* amorphous oxide with a metal composition of In:Ga:Zn = 3:2:1, O atom (bonded to 2 Ga and 1 Zn; 2.23 Å from the defect) at interstitial H (charge +1; as a hydroxyl; nearest metals Ga at 2.4 Å, Zn at 2.7 Å, In at 2.7 Å, Ga at 2.8 Å and In at 3.2 Å): LAK on r2SCAN geometries (remark: such values missed their lab check; a learned potential made the glass) quadrupole coupling C_Q of ¹⁷O 5.50 MHz
* amorphous oxide with a metal composition of In:Ga:Zn = 5:1:3, O atom (bonded to 1 In and 3 Zn; 3.88 Å from the defect) at interstitial H (charge -1; as a hydroxyl; nearest metals In at 2.3 Å, Zn at 2.5 Å, In at 2.5 Å, In at 2.7 Å and Zn at 3.0 Å): LAK on r2SCAN geometries (remark: such values missed their lab check; a learned potential made the glass; metals trap two of the electrons, and in HSE06 such forms are almost never as stable as charge +1; includes a lasting rearrangement of the glass) quadrupole coupling C_Q of ¹⁷O 3.30 MHz
* amorphous oxide with a metal composition of In:Ga:Zn = 1:1:4, O atom (bonded to 1 In, 1 Ga and 2 Zn; 3.95 Å from the defect) at an O vacancy (charge +2; the missing O was bonded to 1 In, 1 Ga and 2 Zn; nearest metals Zn at 2.1 Å, Zn at 2.3 Å, Ga at 2.3 Å, In at 2.6 Å and Ga at 2.9 Å): HSE06 on r2SCAN geometries (remark: such values missed their lab check; a learned potential made the glass) quadrupole coupling C_Q of ¹⁷O -2.69 MHz
* amorphous In-Ga-Zn oxide (In:Ga:Zn = 1:4:1), O atom (bonded to 3 Ga at 1.84 to 1.97 Å), defect-free, quenched sample 7: r2SCAN with semicore states (remark: such values missed their lab check; a learned potential made the glass) quadrupole coupling C_Q of ¹⁷O 4.74 MHz
* amorphous ternary oxide containing indium and zinc in a mole ratio of 5 to 1, O atom (bonded to 4 In at 2.14 to 2.19 Å), defect-free quenched configuration #5: LAK on r2SCAN geometries (remark: such values missed their lab check; a learned potential made the glass) quadrupole coupling C_Q of ¹⁷O 1.44 MHz
* amorphous In-Ga-Zn oxide (In:Ga:Zn = 1:3:2), O atom (bonded to 1 In, 1 Ga and 1 Zn; 3.77 Å from the defect) at interstitial H (charge -1; as H on metal; nearest metals Ga at 1.6 Å, Zn at 2.3 Å, Zn at 2.4 Å, Ga at 2.7 Å and Zn at 3.1 Å): r²SCAN (remark: such values missed their lab check; a learned potential made the glass; usually not the lowest form at this charge) quadrupole coupling C_Q of ¹⁷O 6.41 MHz, field-gradient asymmetry η 0.18
* amorphous oxide with a metal composition of In:Ga:Zn = 1:2:1, O atom (bonded to 2 In and 1 Zn; 3.14 Å from the defect) at interstitial H (charge -1; as H on metal; nearest metals Zn at 1.7 Å, Ga at 1.9 Å, Zn at 2.4 Å, Ga at 2.5 Å and In at 3.4 Å): HSE06 on r2SCAN geometries (remark: such values missed their lab check; a learned potential made the glass; usually not the lowest form at this charge) quadrupole coupling C_Q of ¹⁷O -4.11 MHz
* non-crystalline InGaZnO$_{4}$, O atom (bonded to 1 In, 1 Ga and 1 Zn; 3.56 Å from the defect) at an O vacancy with one H 2.1 Å away (charge -1; as H on metal; the missing O was bonded to 1 Ga and 2 Zn; the metals nearest to the vacant site are Zn at 1.4 Å, Ga at 1.6 Å, Zn at 2.8 Å, Zn at 3.4 Å and Zn at 3.6 Å): HSE06 on r2SCAN geometries (remark: such values missed their lab check; a learned potential made the glass; metals trap two of the electrons, and in HSE06 such forms are almost never as stable as charge +1) quadrupole coupling C_Q of ¹⁷O 5.21 MHz
* amorphous oxide with a metal composition of In:Ga:Zn = 2:1:2, O atom (bonded to 2 In and 1 Zn; 3.02 Å from the defect) at two interstitial H from a split H2 (charge 0; as one H on metal and a hydroxyl; the metals nearest to either H are Zn at 1.6 Å, In at 2.7 Å, In at 2.8 Å, Zn at 2.8 Å and In at 3.1 Å): LAK on r2SCAN geometries (remark: such values missed their lab check; a learned potential made the glass; the sign means little, as η is near 1) quadrupole coupling C_Q of ¹⁷O -2.70 MHz
* amorphous ternary oxide containing indium and zinc in a mole ratio of 1 to 2, O atom (bonded to 4 Zn; 3.34 Å from the defect) at an O vacancy with one H 4.2 Å away (charge -1; as H on metal; the missing O was bonded to 2 In and 2 Zn; the metals nearest to the vacant site are In at 1.6 Å, Zn at 2.0 Å, Zn at 2.5 Å, In at 3.1 Å and Zn at 3.3 Å): LAK on r2SCAN geometries (remark: such values missed their lab check; a learned potential made the glass; it may ionize in a larger cell; metals trap two of the electrons, and in HSE06 such forms are almost never as stable as charge +1) quadrupole coupling C_Q of ¹⁷O -3.41 MHz
* amorphous ternary oxide containing indium and gallium in a mole ratio of 1 to 1, O atom (bonded to 2 In and 1 Ga; 3.48 Å from the defect) at an O vacancy (charge 0; the missing O was bonded to 1 In and 2 Ga; nearest metals Ga at 1.5 Å, In at 1.6 Å, Ga at 2.6 Å, Ga at 3.3 Å and In at 3.4 Å): LAK on r2SCAN geometries (remark: such values missed their lab check; a learned potential made the glass) quadrupole coupling C_Q of ¹⁷O 5.98 MHz
* amorphous ternary oxide containing indium and gallium in a mole ratio of 1 to 5, O atom (bonded to 2 Ga; to 3 Ga without the defect; 2.95 Å from the defect) at an O vacancy (charge 0; the missing O was bonded to 1 In and 2 Ga; nearest metals Ga at 1.4 Å, In at 1.7 Å, Ga at 2.6 Å, Ga at 3.5 Å and Ga at 3.5 Å): LAK on r2SCAN geometries (remark: such values missed their lab check; a learned potential made the glass; includes a lasting rearrangement of the glass) quadrupole coupling C_Q of ¹⁷O -5.85 MHz